{"compound": "Au2Mn", "space_group": "I4/mmm, No. 139", "method": "optB88-vdW", "atomic volume [A^3/atom]": 17}